1. AuO₂Sc in No. 194, biaxially strained by -0.5% in the (0001) plane: GGA-PBEsol (remark: without LO-TO splitting) highest optical phonon frequency at Γ 694 1/cm
2. epsilon-Cu₃Sn in No. 59, [010], [100] shear strain component = +1.5%: MACE-MPA-0 (machine-learned potential) (remark: without LO-TO splitting) highest optical phonon frequency at Γ 195 1/cm
3. Al₂C₄TaTi₅ in No. 164: MACE-MPA-0 (machine-learned potential) (remark: without LO-TO splitting) highest optical phonon frequency at Γ 657 1/cm
4. InGa4P2Sb3 in I-4m2: MACE-MPA-0 (machine-learned potential) (remark: without LO-TO splitting) highest optical phonon frequency at Γ 327 1/cm
5. fluorite-type CoSi₂ in No. 225, [110], [001] shear strain component = +2.25%: r²SCAN (remark: without LO-TO splitting) highest optical phonon frequency at Γ 354 1/cm
6. ordered CdSnAs₀.₅Sb₁.₅ in No. 5, ε_[100] = +1.5%, uniaxial: GGA-PBEsol (remark: without LO-TO splitting) highest optical phonon frequency at Γ 202 1/cm
7. half-Heusler IrNbSn: MACE-MPA-0 (machine-learned potential) (remark: without LO-TO splitting) highest optical phonon frequency at Γ 156 1/cm
8. ordered AlP₀.₅As₀.₂₅Sb₀.₂₅ in No. 115: r²SCAN (remark: without LO-TO splitting) highest optical phonon frequency at Γ 440 1/cm
9. Cr3N2 in R-3m: HSE (remark: without LO-TO splitting) highest optical phonon frequency at Γ 671 1/cm
10. Ti2Cd in I4/mmm: GGA-PBEsol (remark: without LO-TO splitting) highest optical phonon frequency at Γ 273 1/cm
11. GeTiW in No. 129: PET-OMAD-S (machine-learned potential) (remark: without LO-TO splitting) highest optical phonon frequency at Γ 398 1/cm
12. MgSbO2F in P21/m: r²SCAN+rVV10 (remark: without LO-TO splitting) highest optical phonon frequency at Γ 689 1/cm
13. Nb₂Re₃ in No. 12: GGA-PBEsol (remark: without LO-TO splitting) highest optical phonon frequency at Γ 255 1/cm
14. Ni₆TaV in No. 65, ε_[100] = +1%, uniaxial: r²SCAN (remark: without LO-TO splitting) highest optical phonon frequency at Γ 279 1/cm
15. KNa₂S₃SbSe in No. 8: PET-OMAD-S+D3(BJ) (machine-learned potential) (remark: without LO-TO splitting) highest optical phonon frequency at Γ 374 1/cm
16. BeCdO₂ in No. 26: N12 (remark: without LO-TO splitting) highest optical phonon frequency at Γ 826 1/cm